crystal; system; method; remark; C_Q(¹⁷O) [MHz]
a-InGaZnO4 at a low density of 4.75 g/cm³; "O atom (bonded to 1 In, 1 Ga and 1 Zn; 3.18 Å from the defect) at an O vacancy (charge 0; the missing O was bonded to 2 In and 1 Ga; nearest metals Ga at 1.6 Å, In at 1.8 Å, In at 2.4 Å, Ga at 3.4 Å and In at 3.6 Å)"; LAK on r2SCAN geometries; "such values missed their lab check; a learned potential made the glass"; 4.60